DFT results

When the reaction MoCp(CO)2(NO)* + O* → MoCp(CO)(NO)* + CO2* on Mo(110) precovered with 4.6 O per nm² (1.75 nm² cell) is calculated with RPBE//rev-vdW-DF2 (remark: the barrier may be too high, as the path starts above the reactants' lowest state), the energy barrier measured from the isolated adsorbed reactants is 3.09 eV.
We ran RPBE//rev-vdW-DF2 on the reaction Rh(CH2CHCH2)(CO)2* + H* → Rh(CO)2* + CH3CHCH2* on Rh(211) precovered with 11.2 H per nm² (1.07 nm² cell) (remark: the layer rearranges into a higher form than its reference, and a lower one may exist; the barrier may be too low, as DFT didn't follow the whole path; DFT didn't follow the whole path) and found that its energy barrier measured from the isolated adsorbed reactants is 0.78 eV.
We ran optB88-vdW//rev-vdW-DF2 on the step from cyclo[CCH$_2$CH$_2$CHCHCH$_2$CH$_2$CH]* and O* (initial state) to cyclo[CCCH$_2$CH$_2$CHCHCH$_2$CH$_2$]* and OH* (final state) on the Ir(100) facet (remark: the same calculation in rev-vdW-DF2 missed its lab check) and found that its energy barrier measured from the isolated adsorbed reactants is 0.26 eV.
We ran RPBE//rev-vdW-DF2 on the reaction Zr(Cp)* + H* → Zr* + CpH* on Al-terminated D023-ZrAl3(110) (remark: a lower minimum lies just before the saddle; only an estimate, as no saddle converged) and found that its energy barrier measured from the isolated adsorbed reactants is 3.61 eV.